Task: estimate the r²SCAN-D4/SMD//B3LYP-D4 with no outer waters result for the aqueous equilibrium [Ir(H2O)6]³⁺ + NH2OH ⇌ [Ir(NH2OH)(H2O)5]³⁺ + H2O (ligand, in any protonation state: hydroxylamine) (remark: the same calculation in ωB97M-V/SMD missed its lab check; the method's mean absolute error on like measurements is 8.8 log units).
Answer: log10 of the binding constant at 25 °C 13.8

Task: estimate the LC-ωPBE-D3(BJ)/SMD//B3LYP-D4 with no outer waters result for the ligand exchange [Cd(H2O)7]²⁺ + C4H4O6²⁻ ⇄ [Cd(C4H4O6)(H2O)5]⁰ + 2 H2O in aqueous medium (ligand, in any protonation state: L-tartrate) (remark: the same calculation in ωB97M-V/SMD missed its lab check; the method's mean absolute error on like measurements is 8.8 log units).
Answer: log10 of the binding constant at 25 °C 7.1

Task: estimate the ωB97M-V/SMD//B3LYP-D4 with 12 explicit outer waters result for the substitution of CHO2⁻ for H2O in aqueous [Al(H2O)6]³⁺ to form [Al(CHO2)(H2O)5]²⁺ (ligand, in any protonation state: formate) (remark: this method missed its lab check; the method's mean absolute error on like measurements is 1.8 log units).
Answer: log10 of the binding constant at 25 °C 1.3 and standard Gibbs energy of reaction at 25 °C -7.6 kJ/mol

Q: What does r²SCAN-D4/SMD//B3LYP-D4 with no outer waters give for the aqueous equilibrium [Co(H2O)6]²⁺ + NO3⁻ ⇌ [Co(NO3)(H2O)5]⁺ + H2O (ligand, in any protonation state: nitrate) (remark: the same calculation in ωB97M-V/SMD missed its lab check; the method's mean absolute error on like measurements is 8.8 log units)?
A: The log10 of the binding constant at 25 °C is 2.8.

Q: What does ωB97M-V/SMD//B3LYP-D4 with 12 explicit outer waters give for [Al(H2O)6]³⁺(aq) + C2O4²⁻(aq) ⇌ [Al(C2O4)(H2O)4]⁺(aq) + 2 H2O (ligand, in any protonation state: oxalate) (remark: this method missed its lab check; the method's mean absolute error on like measurements is 1.8 log units)?
A: The log10 of the binding constant at 25 °C is 12.1 and the standard Gibbs energy of reaction at 25 °C is -69.3 kJ/mol.

Q: What does DLPNO-CCSD(T)/CBS//B3LYP-D4 plus ωB97M-V/SMD solvation with no outer waters give for the formation of [Pd(C3H4N2)(H2O)3]²⁺ from [Pd(H2O)4]²⁺ and C3H4N2 in aqueous solution with release of H2O (ligand, in any protonation state: pyrazole) (remark: the same calculation in ωB97M-V/SMD missed its lab check; the method's mean absolute error on like measurements is 9.5 log units)?
A: The log10 of the binding constant at 25 °C is 11.3.

Q: What does LC-ωPBE-D3(BJ)/SMD//B3LYP-D4 with no outer waters give for the aqueous equilibrium [Cu(H2O)6]²⁺ + C2O4²⁻ ⇌ [Cu(C2O4)(H2O)4] + 2 H2O (ligand, in any protonation state: oxalate) (remark: the same calculation in ωB97M-V/SMD missed its lab check; the method's mean absolute error on like measurements is 8.8 log units)?
A: The log10 of the binding constant at 25 °C is 19.5.

Task: estimate the LC-ωPBE-D3(BJ)/SMD//B3LYP-D4 with no outer waters result for the ligand exchange [Cu(H2O)6]²⁺ + C3H5NO2S²⁻ ⇄ [Cu(C3H5NO2S)(H2O)3]⁰ + 3 H2O in aqueous medium (ligand, in any protonation state: L-cysteinate) (remark: the same calculation in ωB97M-V/SMD missed its lab check; the method's mean absolute error on like measurements is 8.8 log units).
Answer: log10 of the binding constant at 25 °C 39.5

Q: What does r²SCAN-D4/SMD//B3LYP-D4 with no outer waters give for the aqueous equilibrium [Ru(NH2OH)(H2O)5]³⁺ + NH2OH ⇌ [Ru(NH2OH)2(H2O)4]³⁺ + H2O (ligand, in any protonation state: hydroxylamine) (remark: the same calculation in ωB97M-V/SMD missed its lab check; the method's mean absolute error on like measurements is 8.8 log units)?
A: The log10 of the binding constant at 25 °C is 11.0.

Q: What does r²SCAN-D4/SMD//B3LYP-D4 with no outer waters give for the formation of [Ba(HO2)(H2O)8]⁺ from [Ba(H2O)9]²⁺ and HO2⁻ with release of H2O in aqueous solution (ligand, in any protonation state: peroxide) (remark: the same calculation in ωB97M-V/SMD missed its lab check; the method's mean absolute error on like measurements is 8.8 log units)?
A: The log10 of the binding constant at 25 °C is 4.8.

Task: estimate the PBE0-D3(BJ)/SMD//B3LYP-D4 with 12 explicit outer waters result for the formation of [Ni(NO3)(H2O)5]⁺ from [Ni(H2O)6]²⁺ and NO3⁻ with release of H2O in aqueous solution (ligand, in any protonation state: nitrate) (remark: the same calculation in ωB97M-V/SMD missed its lab check; the method's mean absolute error on like measurements is 2.2 log units).
Answer: log10 of the binding constant at 25 °C 2.4

Q: What does LC-ωPBE-D3(BJ)/SMD//B3LYP-D4 with no outer waters give for the formation of [Ni(C2H2N3)(H2O)5]⁺ from [Ni(H2O)6]²⁺ and C2H2N3⁻ with release of H2O in aqueous solution (ligand, in any protonation state: 1,2,4-triazole) (remark: the same calculation in ωB97M-V/SMD missed its lab check; the method's mean absolute error on like measurements is 8.8 log units)?
A: The log10 of the binding constant at 25 °C is 12.4.